Simulation summary

Formula & System & Functional & Remark & ΔBE(Si 2p) vs. the mean in the Si interior [eV] \\
\hline
SiO2 on Si(001) under 1.5% biaxial tension & Si atom (bonded to 4 O at 1.62 to 1.63 Å; 5.8 Å into the amorphous SiO2 from the interface) in a stack & HSE06 ΔSCF & atoms' shifts narrowly missed their lab check; one small model of the interface; the frozen core made Si's shifts 12% too large in test molecules; includes this model's interface dipole & 4.16 \\